## (10-10) Ca3IrAl3Si2 surface (space group P-62m, hexagonal), 17.8 Å film
rMS-RPBEl results
calculated E_gap: 0.00 eV

## (010) MgAg5Ga6 surface (space group C2/m, monoclinic), 13.2 Å film
hybrid DFT (HSE06) results
calculated E_gap: 0.00 eV

## Be3ZnCd2Se3Te3 (space group P31m)
hybrid DFT (HSE06) results
calculated E_gap: 2.34 eV

## In6GaBi2, thin (001)-oriented layer, about 8 Å thick (on the ordered crystal's own axes), with Hg for the outermost In
DFT (r2SCAN) results
calculated E_gap: 0.00 eV

## (001) Sc2NiAl4Ge2 surface (space group I4/mmm, tetragonal), 9.3 Å film
HSEsol results
calculated E_gap: 0.00 eV

## VNi, thin (110)-oriented layer, about 9 Å thick ({100} on the underlying cubic axes), with Pt for the outermost Ni
hybrid DFT (HSE06) results
calculated E_gap: 0.00 eV

## HfTiSi (space group P4/nmm), (100) surface, 11.2 Å film
AM05 results
calculated E_gap: 0.00 eV

## CsMoO3 (space group P21/m), (001) surface, 14.2 Å film
DFT (PBEsol) results
calculated E_gap: 0.82 eV

## GdMnSb2O8 (space group P2, monoclinic)
hybrid DFT (HSE06) results
remark: doubtful
calculated E_gap: 2.05 eV

## InGa3N3As (space group Cm, monoclinic)
HISS results
calculated E_gap: 0.00 eV

## CdI2-type CaI2 (space group P-3m1, trigonal), two-dimensional crystal, 2 layers
HSE06+D3 results
calculated E_gap: 5.00 eV
experiment: bulk CaI2 (P-3m1): band gap = 6.0 eV

## Ni3CuAl2 (space group P4/mmm, tetragonal)
HISS results
calculated E_gap: 0.00 eV

## Sn2Se3 (space group R-3m, rhombohedral)
HSE06+D3(BJ) results
calculated E_gap: 0.00 eV

## MoPAs (space group C2/m), (110) surface, 8.9 Å film
hybrid DFT (HSE06) results
calculated E_gap: 0.00 eV

## (101) Cs2PoCl2Br4 surface (space group I4/mmm, tetragonal), 12.5 Å film
hybrid DFT (HSE06) results
calculated E_gap: 3.68 eV

## TiNi2Si6 (space group P-3m1), (10-10) surface, 6.4 Å film
HSEsol results
calculated E_gap: 0.00 eV

## Sr2HfTe4 (space group Pbam)
N12-SX results
calculated E_gap: 1.04 eV

## NiPt (space group I41/amd), (001) surface, 3.8 Å film
DFT-LDA results
calculated E_gap: 0.00 eV
experiment: bulk Pt0.5Ni0.5 (alloy, disordered fcc, Fm-3m): band gap = 0 eV (a metal, no gap)

## Ba2SrAu3Zn6Ga3 (space group Fmm2)
HISS results
calculated E_gap: 0.00 eV

## Li4Hf3TiRh4Pb4 (space group P-43m, cubic)
ωB97X results
calculated E_gap: 5.44 eV

## (100) SrMgZnGa2 surface (space group I-4m2, tetragonal), 8.7 Å film
HSE12s results
calculated E_gap: 0.00 eV

## (001) UCrO4 surface (space group P2_1/c, monoclinic), 8.0 Å film
hybrid DFT (HSE06) results
remark: doubtful
calculated E_gap: 3.00 eV

## Sn2NiF6 (space group P-3), (10-10) surface, 10.1 Å film
hybrid DFT (HSE06) results
calculated E_gap: 4.25 eV

## MoNiP (space group Pnma, orthorhombic)
HSEsol results
calculated E_gap: 0.00 eV
experiment: MoNiP (Fe2P type, P-62m): band gap = 0 eV (a metal, no gap)

## (100) Ag2Zn3Ga2 surface (space group C2/m, monoclinic), 4.3 Å film
hybrid DFT (HSE06) results
calculated E_gap: 0.00 eV

## (001) Pd2Au2Al surface (space group I4/mmm, tetragonal), 9.0 Å film
hybrid DFT (HSE06) results
calculated E_gap: 0.00 eV

## Y2InN (space group Cmcm), (001) surface, 4.8 Å film
r2SCAN+D3(BJ) results
calculated E_gap: 0.00 eV

## YSc4AlN6 (space group C2/m), (100) surface, 14.2 Å film
DFT-LDA results
remark: doubtful: the cell's symmetry or starting geometry may have kept it from a lower structure
calculated E_gap: 0.00 eV

## Mg2Cd2S3Te (space group R3m, rhombohedral)
DFT (PBEsol) results
calculated E_gap: 0.44 eV

## RuAl3 (space group P42/mnm)
B1WC results
calculated E_gap: 0.76 eV

## Ti4AuIn3 (space group P4/mmm), (110) surface, 10.4 Å film
hybrid DFT (HSE06) results
calculated E_gap: 0.00 eV

## Hf2TaSe4Te2 (space group C2/m, monoclinic)
HSE06+D3(BJ) results
calculated E_gap: 0.00 eV